Calculated properties

| formula | symmetry | functional | remark | result |
|---|---|---|---|---|
| ordered Ba$_{0.5}$Sr$_{0.5}$Si$_{2}$ | P$\bar{3}$m1 | PET-OMat-S (machine-learned potential) | - | stiffness matrix element C44 48.59 GPa |
| ordered MoSe$_{1.25}$Te$_{0.75}$ | P3m1 | SCAN | doubtful: it includes the strain energy of another functional's geometry | heat of formation -0.49 eV atom⁻¹ |